formula; space group; functional; maximum site-projected spin moment [μB]
CdCoC2O6; R-3, #148; r²SCAN+rVV10; 2.662